At the DFT-r2SCAN level, Cr₂CoB₂ (P4/mbm, #127) shows a magnetisation of 1.21 T and a spin polarisation at Fermi level of 47 %.
At the DFT-r2SCAN level, Ta₂V₃Ge (R3̄m, #166) shows a colour CIELAB (L*) of 81, a colour CIELAB (a*) of -3, a colour CIELAB (b*) of 5 and a colour CIELAB (C*) of 6.
According to r2SCAN+rVV10, C₂₂H₂₀N₆O₁₀Zn (P1̄, #2) has a volume of 9 Å³/atom.
At the r2SCAN+rVV10 level, C₁₈H₂₄CuN₆O₁₀ (P1̄, #2) shows a mean Bader charge (N) of -1.00 e, a mean Bader charge (H) of 0.38 e, a mean Bader charge (Cu) of 1.25 e, a mean Bader charge (C) of 0.45 e and a mean Bader charge (O) of -1.25 e.
According to DFT-r2SCAN, Zr₂TaFe (P4mm, #99) has an interband ε2 (0.5 eV) of 93, an interband ε2 (0.75 eV) of 67, an interband ε2 (1 eV) of 56, an interband ε2 (1.25 eV) of 46, an interband ε2 (1.5 eV) of 37 and an interband ε2 (2 eV) of 25.
At the DFT-r2SCAN level, Pd₅Sb (C2/m, #12) shows a states at the Fermi level of 0.47 per eV per atom.
According to r2SCAN+U, K₂NpSnO₆ (Fm3̄m, #225) has an electrons per atom (filled shells, K 3p) of 6.0, a band centre from the valence band top (filled shells, K 3p) of -11.22 eV, an electrons per atom (filled shells, Np 6d) of 1.8, a band centre from the valence band top (filled shells, Np 6d) of -2.86 eV, an electrons per atom (filled shells, Np 5f) of 3.5 and a band centre from the valence band top (filled shells, Np 5f) of -1.41 eV.
At the r2SCAN shifted to the HSE06 gap level, InVO₄ (Cmcm, #63) shows an onset of direct absorption at 1 per μm of 4.97 eV, a calculated onset above band gap of 0.26 eV, an onset of direct absorption at 10 per μm of 5.10 eV, a direct absorption at 589 nm of 0.00 per μm and an efficiency of an ideal solar cell 0.5 μm thick by direct absorption of 0.0 %.
According to r2SCAN+U+rVV10, Rb₃LiMn₂Br₈ (P3̄m1, #164) has a magnetic moment of 0.0 μB/atom.
At the r2SCAN+rVV10 level, C₇H₅O₂Cl (P2₁, #4) shows a mean Bader basin volume (C) of 9.4 Å³, a mean Bader basin volume (H) of 5.1 Å³, a mean Bader basin volume (O) of 17.3 Å³ and a mean Bader basin volume (Cl) of 28.4 Å³.
At the DFT-HSE06 level, CsKWF₆ (P3̄1c, #163) shows a calculated least direct gap of 2.10 eV.
According to DFT-r2SCAN, Ir₂FeAl (P4/mmm, #123) has a plasma frequency of 4.85 eV, a rms Fermi velocity of 6.78 ×10⁵ m/s, a resistivity times mean free path of 16.6 ×10⁻¹⁶ Ω m², a lowest plasma frequency of 3.78 eV, a highest plasma frequency of 5.30 eV and a resistivity times mean free path along best axis of 13.4 ×10⁻¹⁶ Ω m².